With rVV10, we obtain for C7H5NO5 (space group P-1) (-0.75% biaxial strain in the (001) plane) an electron effective mass of 3.35 electron masses.
Calculations on YIn$_3$AlN$_5$ (space group R3m) with HSE yield a computed smallest direct gap of 1.333 eV and a hole mass (harmonic mean over directions) of 0.528 m_e.